Computed values

B1 NZr
functional: PET-OMAD-S (machine-learned potential)
bulk modulus K: 240 GPa
lab value: bulk modulus 248 GPa